We ran transition-state theory on ωB97M-V//r2SCAN+rVV10 on the reaction O-H* + SiH3(nBu) → O-SiH2(nBu)* + H2 (SiH3(nBu) = butylsilane) on a-Al₂O₃ slab with 7.2 surface OH per nm² (1.11 nm² surface unit cell, gas-phase pressure of 10 Pa) (remark: r2SCAN+rVV10 missed its lab check on sticking probabilities; a higher saddle may lie on the way; includes a surface proton's move; one patch of a glass that a learned potential made; the slab has a lower form) and found that its Arrhenius activation energy of the surface reaction starting from the adsorbed state at 250 °C is 0.99 eV and its log10 of the rate constant from the adsorbed state in s⁻¹ at 250 °C is 1.4.
When interstitial H near the Si₃N₄/GaN interfaces on both polar faces (2.5 Å deep in a-Si₃N₄ from interface 2 with the (000-1) N face of GaN, coordination 1 N (q = +1), 1 Si (q = -1)) is calculated with HSE06 (remark: one site in one model; one charge is only metastable; its depth differs with its charge; this method missed its lab check), the thermodynamic charge transition level ε(+1/-1) referenced to the GaN valence band maximum is 3.30 eV, the CTL (+1/-1) depth below the GaN CBM is -0.09 eV, the thermodynamic charge-state transition energy (+1/-1) measured from the valence band top of amorphous Si₃N₄ is 2.95 eV and the energy from the +1/-1 transition level up to the amorphous Si₃N₄ CBM is 1.50 eV.
When splitting of CH₃C(O)NC* into co-products CH₃* and CNCO* on the (0001) face of cobalt is calculated with harmonic transition-state theory on r2SCAN+rVV10//rev-vdW-DF2 (remark: the same calculation in rev-vdW-DF2 missed its lab check on barriers), the 200 °C forward rate constant, log10(k/s⁻¹) is -6.5, the 300 °C forward rate constant, log10(k/s⁻¹) is -3.2, the 400 °C forward rate constant, log10(k/s⁻¹) is -0.9 and the 300 °C reverse rate constant per site at unit coverages, log10(k/s⁻¹) is 1.5.
When the gas-phase reaction Ru(C2H5)Cp(CO) + Si(OH)(OSiH3)3 → RuH(OSi(OSiH3)3)(C2H5)Cp(CO) (second reactant: a molecular model of a lone silanol; surface modeled: silica) is calculated with PW6B95-D3(BJ)//ωB97X-D3(BJ) (remark: not checked against measurements), the Δ‡H at 298 K (singlet PES, referenced to separated reactants) is 65.7 kJ/mol.
When Cu replacing Si at the (011) twin boundary in NiSi with the MnP structure (solute coverage of one atom per 0.66 nm²) is calculated with PBEsol (remark: not checked against measurements), the Rice-Wang ΔW_sep per solute, most favorable free-surface site on either side of the fracture (< 0 embrittling) is -0.16 eV.
We ran r2SCAN-D4//ωB97X-D3(BJ) on dissociative electron capture by gaseous TaF₅ to give TaF₄ + F⁻ (remark: not checked against measurements) and found that its 0 K thermochemical limit for the reaction is 2.81 eV.
We ran r2SCAN on r2SCAN+rVV10 geometries on Gd dopant on the Hf site at the 180° (100) domain wall in orthorhombic Pca2_1 Hf₀.₅Zr₀.₅O₂ (with the tetragonal pattern reversed and the polar layers in register, cations ordered in planes that alternate along c, charge -1, defect at (0, 0, 0) of the non-polar parent's cell, one defect per 51 Å² of wall, wall moving with oxygen crossing the cation plane) (remark: not checked against measurements; uncorrected for its images' field, which can attract the wall) and found that its energy barrier for the domain wall to step through the defect in the easier direction is 0.010 eV, its harder-direction activation barrier for a domain-wall step across the defect is 0.211 eV, its overall activation energy for the domain wall to cross the defect, easier direction is 0.311 eV and its largest overall uphill energy for the domain wall to get past the defect, harder of the two directions is 0.325 eV.
When Si solute atom at the [1-10]-axis Σ3 symmetric tilt CSL boundary on the (112) plane of bcc W (solute coverage of one atom per 0.74 nm²) is calculated with RPBE (remark: only its sign in r2SCAN was checked against measurements), the Rice-Wang ΔW_sep per solute, most favorable free-surface site on either side of the fracture (< 0 embrittling) is -1.65 eV.
We ran r2SCAN on HSE06 geometries on Al_Si-C_Si in α-quartz silicon dioxide (charge +1, spin 1, about C1 symmetry, nucleus: O with 1 Si at 1.61 Å and 1 Al at 1.69 Å, 3.37 Å from the atom with the most spin) (remark: in a test radical the isotropic part was over 25% off the all-electron value) and found that its Fermi contact hyperfine coupling a_iso of ¹⁷O is -9.95 MHz and its uniaxial hyperfine constant b of the oxygen-17 nucleus (A∥ = a + 2b) is -10.1 MHz.
When a free pair of neutral arsenic and palladium atoms (state: lowest found, energy reference: free atoms) is calculated with scalar-relativistic r2SCAN (remark: not checked against measurements), the interatomic potential at 2.2 Å is -2.312 eV.
When an O atom (bonded to 1 In, 1 Ga and 1 Zn at 1.83 to 2.07 Å) in InGaZnO₄ (amorphous, low density, 5.53 g/cm³) (defect-free, melt-quenched sample 6) is calculated with HSE06 on r2SCAN geometries (remark: such values missed their lab check; a learned potential made the glass), the C_Q(¹⁷O) is 5.37 MHz.
When Ta(NtBu)(NEt2)3 adsorbed on TiN(111), with a full layer of O in the places of the next N (coverage 0.68 per nm², intact) is calculated with vdW-DF2 (remark: an idealized termination; a bond of the surface opens), the min. d(N–Ti), adsorbate N to surface Ti is 2.14 Å.
When the Ru(10-11) surface step *Ru(acac)2 + *H → *Ru(acac) + *Hacac (Hacac: acetylacetone (enol), acac: acetylacetonate) is calculated with harmonic transition-state theory on r2SCAN+rVV10//rev-vdW-DF2 (remark: the same calculation in rev-vdW-DF2 missed its lab check on barriers; close to its periodic image, so may depend on the cell's size; only an estimate, as no saddle converged), the 300 °C reverse rate constant per site at unit coverages, log10(k/s⁻¹) is 0.0.
We ran ωB97X-D3(BJ) on gaseous TiCl2(OtBu)⁺ (singlet, cation of: (tert-butoxo)dichlorotitanium) and found that its net atomic charge of titanium in the Hirshfeld scheme is 0.83 e, its net charge on each Cl atom from Hirshfeld population analysis is -0.02 e and its OtBu Hirshfeld charge is 0.21 e.
When an O atom (bonded to 3 In and 1 Ga; 2.90 Å from the defect) at interstitial H (charge -1; as H on metal; nearest metals In at 1.9 Å, In at 2.0 Å, Zn at 2.5 Å, Ga at 2.7 Å and Zn at 3.1 Å) in a-In–Ga–Zn–O with cation ratio In:Ga:Zn = 2:2:1 is calculated with r2SCAN (remark: not checked against measurements; a learned potential made the glass; usually not the lowest form at this charge; includes a lasting rearrangement of the glass; without the cell's charged background, about 0.2 eV higher per unit of positive charge; with the core hole its sign may differ), the initial-state chemical shift of the O 1s binding energy from its mean in the defect-free film is 0.15 eV and the initial-state chemical shift of the O 1s XPS binding energy from the same atom's defect-free value is 0.32 eV.
When the reaction GaCl3(g) → GaCl2* + Cl* (dissociative adsorption) at the two atoms of one dimer (bare Ge and bare Ge) on 2×1-reconstructed Si(001), otherwise H-terminated (2.36 nm² surface cell) is calculated with ωB97M-V//r2SCAN+rVV10 (remark: not checked against measurements), the reaction energy at the most stable site found, from separated reactants to product is -2.29 eV.
We ran r2SCAN on cubic Ta (tantalum metal) (Im-3m) (tensile axis ∥ [100], all other σij = 0) and found that its E_strain at tensile strain ε = 15% is 131.5 meV per atom, its E_strain at tensile strain ε = 16.4% is 150.9 meV per atom, its E_strain at tensile strain ε = 17.5% is 166.0 meV per atom, its E_strain at tensile strain ε = 18.1% is 174.3 meV per atom, its E_strain at tensile strain ε = 18.8% is 182.4 meV per atom and its E_strain at tensile strain ε = 20% is 197.7 meV per atom.
When Ga_C in diamond (carbon) (lowest-energy configuration for each charge state) is calculated with r2SCAN, the relaxation volume (charge state +1, electron reservoir at the VBM) is 10.9 Å^3, the Ω_rel for q = +1 with EF at the conduction-band minimum is 11.7 Å^3, the linear strain dependence of the formation energy under in-plane biaxial tension on (001), defect charge +1, Fermi level pinned at the valence band edge is -547 meV/%, the lowest slope of formation energy vs. tensile strain among defect orientations, uniaxial stress along [110], charge +1, Fermi level at the valence band maximum is -300 meV/% and the formation energy change per unit tensile strain under [110] uniaxial stress, highest value over orientations, q = +1, EF at the valence band maximum is -240 meV/%.
We ran harmonic transition-state theory on optB88-vdW//rev-vdW-DF2 on SiH₂N(C(CH₃)(NCH(CH₃)₂))(CH(CH₃)₂)* → iPr-amd* + SiH₂* on the Si-terminated NiSi₂(111) surface (iPr-amd: N,N'-diisopropylacetamidinate) (remark: the same calculation in rev-vdW-DF2 missed its lab check on barriers) and found that its 200 °C forward rate constant, log10(k/s⁻¹) is 6.2, its 300 °C forward rate constant, log10(k/s⁻¹) is 7.6, its 400 °C forward rate constant, log10(k/s⁻¹) is 8.5 and its 300 °C reverse rate constant per site at unit coverages, log10(k/s⁻¹) is 7.5.
We ran r2SCAN-D4/SMD//B3LYP-D4 with 12 explicit outer waters on the conversion of [Zn(H₂O)₆]²⁺ to dissolved [Zn(C₃H₅NO₂S)(H₂O)₂] in water with uptake of one C₃H₅NO₂S²⁻ and loss of 4 H₂O (ligand, in any protonation state: L-cysteinate) (remark: the same calculation in ωB97M-V/SMD missed its lab check; the method's mean absolute error on like measurements is 1.9 log units) and found that its log10 of the association constant at 25 °C is 13.9.
We ran r2SCAN + Boltzmann transport (3- and 4-phonon scattering) on 4H-silicon carbide (4H structure, mean over crystal directions) (remark: not checked against measurements) and found that its phonon thermal conductivity of the isotopically pure crystal at 300 K is 483 W/mK.
We ran HISS on one added water molecule (whole or as two hydroxyls) in amorphous In-Zn oxide (In:Zn = 1:1) (at a site beside a void where it rests at charge 0 as two hydroxyls, with O bonded to Zn at 1.98 Å, Zn at 2.08 Å, In at 2.32 Å, and O bonded to Zn at 2.03 Å, Zn at 2.03 Å, In at 2.24 Å) (remark: a learned potential made the glass; not checked against measurements, and a related check on crystals missed; one site in one model; includes a lasting rearrangement of the glass) and found that its relative energy of the two-OH form (intact molecule taken as zero) is -1.77 eV.
When randomly placed interstitial O atoms in cubic RuSi (ruthenium monosilicide) (Pm-3m) (11.8 defects per 100 lattice sites) is calculated with PBEsol (remark: many defects may have changed form on relaxing; a cell changed shape, which a film might not allow), the DOS at EF is 0.25 states/(eV atom).
We ran LAK on r2SCAN geometries on an In atom (neighbours O at 2.15, 2.16, 2.17 and 2.23 Å; nearest metal Zn at 2.95 Å; 1.94 Å from the defect) with the most spin in its sphere at an O vacancy (charge +1; the missing O was bonded to 4 In; nearest metals In at 1.9 Å, In at 2.1 Å, In at 2.4 Å, In at 2.9 Å and In at 3.7 Å) in In-Zn-O in the amorphous phase (In:Zn at. ratio 5:1) (remark: not checked against measurements; a learned potential made the glass; it may ionize in a larger cell; the isotropic part lacks core polarization; this form is never the stable one in HSE06) and found that its A_iso(¹¹⁵In) is 3120 MHz, its ¹¹⁵In A-tensor principal value (smallest by absolute value) is 3045 MHz, its ¹¹⁵In hyperfine coupling tensor principal component (intermediate in magnitude) is 3053 MHz and its ¹¹⁵In HFCC (largest-magnitude principal component) is 3262 MHz.
We ran ωB97M-V//ωB97X-D3(BJ) on the gas-phase ion-pair formation e⁻ + GaH(NMe3) → GaH⁻ + NMe3⁺ + e⁻ (remark: not checked against measurements) and found that its 0 K thermochemical limit for the reaction is 8.24 eV.
We ran HISS on N_Ga in GaN (gallium(III) nitride) (total magnetic moment 1 μB for q = +1 and 0 μB for q = 0) (remark: such values missed their lab check) and found that its emission FWHM at 0 K for electron capture in charge state +1 is 0.40 eV and its PL band width W(0 K) for hole capture by the 0 state is 0.35 eV.
When interstitial Mo in ceria (CeO2) (Fm-3m) is calculated with HSE06 (remark: a lower state may be missing; a charge may not be stable; this method missed its lab check on levels), the PL band width W(300 K) for hole capture by the +3 state is 0.49 eV.
We ran RPBE//r2SCAN+rVV10 on the reaction OH(surface) + 1/2 Cl2(g) → Cl(surface) + 1/2 O2(g) + 1/2 H2(g) on Cl-substituted a-HfO₂, 5.0 of the initial 6.7 OH per nm² exchanged for Cl (1.20 nm² surface cell) (remark: not checked against measurements; a rebuilt layer, which a real surface needn't reach; one patch of a glass that a learned potential made) and found that its ΔEr averaged over coverage from 0 to this value is 1.23 eV.
When the reaction N-H* + Ru(C6H6)(chd) → N-Ru(chd)(C6H6·H)* (Ru(C6H6)(chd) = (benzene)(1,3-cyclohexadiene)ruthenium) on amorphous Si₃N₄ surface with 4.3 NH₂ nm⁻² and 4.3 NH nm⁻² (1.16 nm² supercell) is calculated with rev-vdW-DF2//r2SCAN+rVV10 (remark: r2SCAN+rVV10 missed its lab check on barriers; a lower path may exist; its edge-sharing tetrahedra may be unusually reactive; one patch of a glass that a learned potential made; the slab has a lower form), the activation barrier relative to the adsorbed state is 1.86 eV and the transition-state level, with the zero of energy at the separated reactants is 1.07 eV.
When the gas-phase ion-pair formation e⁻ + Se(OH)(OEt) → Se(OEt)⁺ + OH⁻ + e⁻ is calculated with r2SCAN-D4//ωB97X-D3(BJ) (remark: not checked against measurements), the 0 K thermochemical limit for the reaction is 9.60 eV.
We ran transition-state theory on r2SCAN+rVV10 on the reaction MoCl5 → MoCl5* (between the inhibitors) at a full inhibitor layer of 1-hexyne (bound by BuCCH → C6H9* + ½ H2; 5.9 per nm²), less one molecule per cell, on clean Mo(110) (1.54 nm² surface unit cell, gas-phase pressure of 10 Pa) (remark: not checked against measurements; from a constrained structure, not a true saddle; the adsorbed precursor is ionized, so this holds only at about one per cell; the product can fall back, so it assumes a further step that takes 1 s; the top may be a constrained point on the way into the layer; with estimated vibrations) and found that its log10 of the site-normalized net reaction rate in s⁻¹ at 250 °C, with competing channels neglected is 2.9, its log10 of the site-normalized net reaction rate in s⁻¹ at 400 °C, with competing channels neglected is -0.8 and its log10 of the site-normalized net reaction rate in s⁻¹ at 550 °C, with competing channels neglected is -3.2.
When monoclinic (P21/c) HfO₂ with Al on 12.5% and Ti on 6.25% of cation sites and compensating vacancies on 3.12% of O sites (zero pressure, one Hf₂₆Al₄Ti₂O₆₂ SQS) is calculated with r2SCAN+rVV10, the mean static k value at fixed strain is 17.5, the smallest principal component of the clamped static dielectric tensor is 15.1, the intermediate principal static dielectric constant at constant strain is 17.9 and the largest principal low-frequency dielectric constant, clamped (fixed strain) is 19.7.